Computed values

Within r2SCAN+rVV10, polar orthorhombic (Pca21) Hf0.5Zr0.5O2 with Ti on 6.25% of the cation sites ((001) film at -1% biaxial strain, one quasi-random Hf15Zr15Ti2O64 cell) is found to have a volume per cation site of 32.75 Å³, a mean polar displacement of the anions from their fluorite sites of 0.295 Å and a mean in-plane stress (positive if tensile) of -4.7 GPa.
sphalerite-type Al0.75Sc0.25N with Lu occupying 2.08% of the cation sublattice (fully relaxed Al35Sc12LuN48 supercell, one special quasi-random structure) was studied in r2SCAN+rVV10, where its volume per cation site equals 22.86 Å³.
Within r2SCAN+rVV10, ZrO2 (polar orthorhombic, Pca2_1) co-doped with Y on 6.25% and Ti on 3.12% of cation sites, with charge-compensating vacancies on 1.56% of the O sublattice (zero stress, single Zr29Y2TiO63 SQS cell, homogeneous polarization switching with polar and spacer layers interchanged) is found to have a volume per cation site (at the transition state) of 34.08 Å³ and a calculated band gap (at the transition state) of 3.21 eV.
La,Nb-codoped polar orthorhombic HfO2 (Pca2₁) with 6.25% La and 6.25% Nb on the cation sites (zero stress, one Hf28La2Nb2O64 SQS supercell, coherent switching path through the t-phase) was studied in r2SCAN+rVV10 (remark: the tetragonal structure is distorted), where its volume per cation site (at the transition state) equals 34.00 Å³ and its calculated band gap (at the transition state) equals 3.70 eV.